Q: What does DD-PBE0 on HSE06 geometries give for an interstitial Co atom in baddeleyite-type HfO2 (charge +1, spin 1, about Ci symmetry, nucleus: Co with 4 O at 2.00 to 2.04 Å and 2 Hf at 2.48 Å, part of the defect and with the most spin) (remark: transition-metal guests' couplings missed their lab check; the orbital term is left out, and may be large)?
A: The A_iso(⁵⁹Co) is -107 MHz and the ⁵⁹Co dipolar hyperfine term A_dip (A_∥ = A_iso + 2A_dip) is 45.0 MHz.

Q: What does rev-vdW-DF2//r²SCAN+rVV10 give for the reaction N-H* + ZrCl4 → N-ZrCl3* + HCl (first ligand exchange) on (0001) surface of β-Si3N4 covered by 6.0 NH2 and 6.0 NH per nm² (1.50 nm² simulation cell) (remark: r2SCAN+rVV10 missed its lab check on barriers; a higher saddle may lie on the way; other bonds change too)?
A: The activation energy from the adsorbed state is 1.12 eV and the energetic span of the reaction path, desorption included (largest rise from any state to a later one) is 1.29 eV.

Task: estimate the DFT-PBEsol result for cerium-doped tetragonal-phase ZrO2 (P42/nmc), doping level 6.25% of cation sites (in-plane lattice fixed to the polar phase's (001) plane at -1% biaxial strain, most stable orientation of this phase, one Zr30Ce2O64 special quasirandom structure) (remark: the same calculation in r2SCAN+rVV10 missed its lab check).
Answer: energy referenced to the polar Pca21 film 12.4 meV per formula unit

Q: What does DFT-r2SCAN give for an O atom (bonded to 2 Ga and 1 Zn; 3.52 Å from the defect) at interstitial H (charge +1; as a hydroxyl; nearest metals Ga at 2.4 Å, Ga at 2.5 Å, Ga at 2.5 Å, Ga at 2.6 Å and Zn at 2.8 Å) in low-density a-InGaZnO4 (ρ = 5.24 g/cm³) (remark: such values missed their lab check; a learned potential made the glass)?
A: The ¹⁷O QCC (C_Q) is 3.93 MHz and the η (EFG) is 0.72.

Q: What does r²SCAN+SOC + Boltzmann transport with a constant relaxation time give for Rh3Te2 (space group Cmcm) (r²SCAN geometry, a < c < b setting) (remark: the same calculation in r2SCAN missed its lab check on Hall coefficients for a constant mean free path; the mean Hall coefficient's sign depends on the scattering that is assumed; so anisotropic that a polycrystal's value can lie far from the mean)?
A: The initial slope dρ_H/dB of the ordinary Hall resistivity for B ∥ a at 295 K (negative if electron-like) is -3.44 ×10⁻¹⁰ m³/C, the low-field ordinary Hall constant at 295 K for a field applied along the b direction (positive if hole-like) is 4.77 ×10⁻¹⁰ m³/C, the low-field ordinary Hall coefficient R_H at 295 K for B ∥ c is 2.43 ×10⁻¹⁰ m³/C and the directional mean of the ordinary Hall coefficient for ω_cτ ≪ 1 at 295 K (R_H < 0 for electrons) is 1.25 ×10⁻¹⁰ m³/C.

Task: estimate the HSE06-D3(BJ)//r²SCAN+rVV10 result for the etch step (*Si)SiCl3 + Cl(g) → *Si• + SiCl4(g) (Cl• breaking the last Si-Si back bond; once the site has reacted with 2 HCl) on Si(111) whose top-layer Si atoms each carry one H (in-plane supercell area: 1.15 nm2) (remark: this method missed its lab check on barriers; a barrierless path may exist; its electronic state is in doubt; semilocal DFT tends to lower or remove radicals' barriers; the path was followed in a higher electronic state).
Answer: activation energy from the adsorbed state 0.50 eV and reverse activation barrier relative to the adsorbed products 3.26 eV

Q: What does DFT-HSE06 give for monoclinic (P21/c) ZrO2 where La occupies 3.12% of the cation sites and F occupies 1.56% of the anion sites (σ = 0, single SQS configuration, Zr31LaO63F) (remark: not checked against measurements)?
A: The calculated electronic band gap (counting any defect levels) is 5.3 eV.

Q: What does HSE06 (partly with r²SCAN force constants) + T-matrix give for substitutional Er on the Si site in zinc-blende Ge0.5Si0.5 (ordered structure, charge state +1, off-center Er) (remark: not checked against measurements; rough, as its electronic state depends on the k-points; the real, disordered material conducts heat much less well)?
A: The phonon-scattering resonance frequency f_res is 1.2 THz.